At the r²SCAN+U level, MnLi4GeO6 (C2) shows a bulk modulus of 126 GPa. At the r²SCAN+rVV10 level, AlNaPH (P3m1) shows a bulk modulus of 43 GPa. According to r²SCAN+rVV10, monoclinic Li2SO4 has a bulk modulus of 41 GPa. Measurements on Li2SO4 (fcc, Fm-3m) find a bulk modulus of 19.7 GPa (single crystal, 920 K, from elastic constants, Brillouin scattering). According to DFT-PBEsol, tsumoite (BiTe) has a bulk modulus of 38 GPa.